{"compound": "FeO", "space_group": "Immm", "method": "r²SCAN+U", "free energy of adsorbed OH [eV]": 0.58, "overpotential of oxygen evolution [V]": 0.88, "free energy of the step from OH to O [eV]": 2.11}
{"compound": "CoPt3O6 (cobalt platinum oxide)", "space_group": "Cmmm", "method": "r²SCAN+U", "free energy of adsorbed OH [eV]": 2.00, "overpotential of oxygen evolution [V]": 0.77, "free energy of the step from OH to O [eV]": 1.86, "distance from 1.6 eV of the free energy of the step from OH to O [eV]": 0.26}
{"compound": "Magnéli phase tetravanadium heptoxide", "method": "r²SCAN+U", "free energy of adsorbed OH [eV]": 0.49, "overpotential of oxygen evolution [V]": 1.87, "free energy of the step from OH to O [eV]": 0.42}
{"compound": "SnVO4", "space_group": "Cmmm", "method": "r²SCAN+U", "free energy of adsorbed OH [eV]": 0.35, "overpotential of oxygen evolution [V]": 1.22, "free energy of the step from OH to O [eV]": 0.98}
{"compound": "alpha-gadolinium molybdate", "method": "r²SCAN+U", "free energy of adsorbed OH [eV]": 2.35, "free energy of the step from OH to O [eV]": 2.46, "distance from 1.6 eV of the free energy of the step from OH to O [eV]": 0.86}
{"compound": "Ni2V2O7 (nickel(II) pyrovanadate)", "space_group": "P21/c", "method": "r²SCAN+U", "free energy of adsorbed OH [eV]": 2.19, "overpotential of oxygen evolution [V]": 1.02, "free energy of the step from OH to O [eV]": 2.25, "distance from 1.6 eV of the free energy of the step from OH to O [eV]": 0.65}
{"compound": "spinel MnFe2O4", "space_group": "Fd-3m", "method": "r²SCAN+U", "free energy of adsorbed OH [eV]": 0.94, "overpotential of oxygen evolution [V]": 1.16, "free energy of the step from OH to O [eV]": 2.39, "distance from 1.6 eV of the free energy of the step from OH to O [eV]": 0.79}
{"compound": "β-ferrous molybdate", "space_group": "C2/m", "method": "r²SCAN+U", "free energy of adsorbed OH [eV]": 0.97, "free energy of the step from OH to O [eV]": 2.27}
{"compound": "melilite CoSr2Si2O7", "method": "r²SCAN+U", "free energy of adsorbed OH [eV]": 0.82, "overpotential of oxygen evolution [V]": 0.55, "free energy of the step from OH to O [eV]": 1.78, "distance from 1.6 eV of the free energy of the step from OH to O [eV]": 0.18}
{"compound": "calcite-type VBO3", "space_group": "R-3c", "method": "r²SCAN+U", "free energy of adsorbed OH [eV]": 0.32, "overpotential of oxygen evolution [V]": 1.57, "free energy of the step from OH to O [eV]": 0.61, "distance from 1.6 eV of the free energy of the step from OH to O [eV]": 0.99}
{"compound": "BaTiV2O8", "space_group": "P-3m1", "method": "DFT-r2SCAN", "free energy of adsorbed OH [eV]": 2.18, "overpotential of oxygen evolution [V]": 0.97, "free energy of the step from OH to O [eV]": 2.20, "distance from 1.6 eV of the free energy of the step from OH to O [eV]": 0.60}
{"compound": "Ge2MoO6", "space_group": "C2/c", "method": "r²SCAN+U", "free energy of adsorbed OH [eV]": -0.04, "overpotential of oxygen evolution [V]": 1.92, "free energy of the step from OH to O [eV]": 0.24, "distance from 1.6 eV of the free energy of the step from OH to O [eV]": 1.36}
{"compound": "La4Co3O9 (lanthanum cobalt oxide)", "space_group": "Pnma", "method": "r²SCAN+U", "free energy of adsorbed OH [eV]": 0.03, "overpotential of oxygen evolution [V]": 0.56, "free energy of the step from OH to O [eV]": 1.43, "distance from 1.6 eV of the free energy of the step from OH to O [eV]": 0.17}
{"compound": "Sr2CoWO6 (strontium cobalt tungstate)", "space_group": "P21/c", "method": "r²SCAN+U", "free energy of adsorbed OH [eV]": -0.12, "overpotential of oxygen evolution [V]": 0.54, "free energy of the step from OH to O [eV]": 1.76, "distance from 1.6 eV of the free energy of the step from OH to O [eV]": 0.16}
{"compound": "perovskite VDyO3", "method": "r²SCAN+U", "free energy of adsorbed OH [eV]": -1.44, "overpotential of oxygen evolution [V]": 1.74, "free energy of the step from OH to O [eV]": 0.48, "distance from 1.6 eV of the free energy of the step from OH to O [eV]": 1.12}
{"compound": "Gd2W2O9 (gadolinium tungsten oxide)", "space_group": "P21/c", "method": "DFT-r2SCAN", "free energy of adsorbed OH [eV]": 1.72, "overpotential of oxygen evolution [V]": 1.30, "free energy of the step from OH to O [eV]": 2.53, "distance from 1.6 eV of the free energy of the step from OH to O [eV]": 0.93}